Within DFT-r2SCAN, CoGe (P63/mmc) is found to have a unscreened plasma energy of free electrons of 5.77 eV, a least unscreened plasma energy over polarisations of 4.47 eV, a lowest plasmon of 19.11 eV, a plasmonic quality −ε1/ε2 at 633 nm of 0.28, a sunlight absorbed by an opaque piece of 42 % and a daylight through a 10 nm film of 40 %.
LaNi2GaP (P4/nmm) was studied in DFT-r2SCAN, where its unscreened plasma energy of free electrons equals 4.32 eV, its least unscreened plasma energy over polarisations equals 3.64 eV, its lowest plasmon equals 14.60 eV, its plasmonic quality −ε1/ε2 at 633 nm equals 0.02, its sunlight absorbed by an opaque piece equals 45 % and its daylight through a 10 nm film equals 35 %.
ZrCuZn3 (P21/m) was studied in DFT-r2SCAN, where its unscreened plasma energy of free electrons equals 3.63 eV, its least unscreened plasma energy over polarisations equals 2.98 eV, its lowest plasmon equals 14.21 eV, its plasmonic quality −ε1/ε2 at 633 nm equals 0.17, its sunlight absorbed by an opaque piece equals 41 % and its daylight through a 10 nm film equals 29 %.
Ba2NiPaO6 (Fm-3m) was studied in r²SCAN+U, where its unscreened plasma energy of free electrons equals 2.32 eV, its lowest plasmon equals 1.31 eV, its width of clear window above plasmon equals 0.00 eV, its sunlight absorbed by an opaque piece equals 78 %, its daylight through a 10 nm film equals 95 % and its mean interband ε2 from 800 to 2500 nm equals 2.6.
Sr2ZnGa (P4/mmm) was studied in DFT-r2SCAN, where its unscreened plasma energy of free electrons equals 4.65 eV, its least unscreened plasma energy over polarisations equals 4.00 eV, its lowest plasmon equals 10.34 eV, its plasmonic quality −ε1/ε2 at 633 nm equals 0.53, its sunlight absorbed by an opaque piece equals 32 % and its daylight through a 10 nm film equals 34 %.
Within DFT-r2SCAN, Zr4Ru3Pd (Pmmm) is found to have a unscreened plasma energy of free electrons of 4.69 eV, a least unscreened plasma energy over polarisations of 4.09 eV, a lowest plasmon of 11.62 eV, a sunlight absorbed by an opaque piece of 43 %, a daylight through a 10 nm film of 27 % and a width of hyperbolic range of 0.00 eV.
Within DFT-r2SCAN, Ba2Au6AlGe (Immm) is found to have a unscreened plasma energy of free electrons of 4.29 eV, a least unscreened plasma energy over polarisations of 4.20 eV, a lowest plasmon of 10.22 eV, a plasmonic quality −ε1/ε2 at 633 nm of 0.43, a sunlight absorbed by an opaque piece of 41 % and a daylight through a 10 nm film of 41 %.
Within DFT-r2SCAN, Ba2InGa3Sn4 (P-4m2) is found to have a unscreened plasma energy of free electrons of 5.22 eV, a least unscreened plasma energy over polarisations of 1.41 eV, a lowest plasmon of 11.25 eV, a sunlight absorbed by an opaque piece of 37 %, a daylight through a 10 nm film of 16 % and a width of hyperbolic range of 0.43 eV.
Y2PtGa3 (Cm) was studied in DFT-r2SCAN, where its unscreened plasma energy of free electrons equals 3.42 eV, its least unscreened plasma energy over polarisations equals 2.79 eV, its lowest plasmon equals 14.15 eV, its plasmonic quality −ε1/ε2 at 633 nm equals 0.08, its sunlight absorbed by an opaque piece equals 45 % and its daylight through a 10 nm film equals 27 %.
Sc5NS4 (I4/m) was studied in DFT-r2SCAN, where its unscreened plasma energy of free electrons equals 4.30 eV, its least unscreened plasma energy over polarisations equals 3.79 eV, its lowest plasmon equals 11.97 eV, its plasmonic quality −ε1/ε2 at 633 nm equals 0.82, its sunlight absorbed by an opaque piece equals 44 % and its daylight through a 10 nm film equals 71 %.
Within DFT-r2SCAN, LiCo2Ge (Fm-3m) is found to have a unscreened plasma energy of free electrons of 4.56 eV, a lowest plasmon of 19.19 eV, a plasmonic quality −ε1/ε2 at 633 nm of 0.24, a sunlight absorbed by an opaque piece of 42 %, a daylight through a 10 nm film of 30 % and a mean interband ε2 from 800 to 2500 nm of 30.
Within DFT-r2SCAN, SmZn12 (I4/mmm) is found to have a unscreened plasma energy of free electrons of 5.80 eV, a least unscreened plasma energy over polarisations of 5.02 eV, a lowest plasmon of 12.34 eV, a sunlight absorbed by an opaque piece of 32 %, a daylight through a 10 nm film of 10 % and a width of hyperbolic range of 0.00 eV.